Simulation summary

Compound, Symmetry, Case, Method, Result
Ir-Rh-Zn-Ga compound IrRhZnGa, "F-43m, #216", -, LDA, wavenumber of the lowest-lying optical phonon at the Brillouin zone centre (negative if imaginary) 168.7 cm-1
sodium tantalum fluoride (NaTaF6), "Fm-3m, #225", +3% (111) biaxial strain, PBEsol, mean atomic volume 19.1 A^3/atom